First-principles data

crystal	space group	functional	remark	formation energy referenced to the R-3m phases of NaBiTe2 and NaSbTe2 [meV atom⁻¹]
Na3Bi2SbTe6	C2/m	PBE0	doubtful: it includes the strain energy of another functional's geometry	0.618